Simulation summary

SrSnGe [P-6m2] by PET-OMat-S (machine-learned potential) => elastic constant C11 44.09 GPa, elastic constant C12 68.83 GPa, elastic constant C13 18.04 GPa, elastic constant C33 42.93 GPa, elastic constant C44 15.46 GPa
V [Im-3m], at 3 GPa by PET-OMAD-S (machine-learned potential) => elastic constant C11 225.7 GPa, elastic constant C12 144.0 GPa, elastic constant C44 -6.14 GPa; vs expt.: V (bcc, Im-3m) at ambient pressure: C11 229 GPa; V (cubic, Im-3m) at ambient pressure: C12 119 GPa (single crystal, 293 K), C44 43.2 GPa (single crystal, 300 K)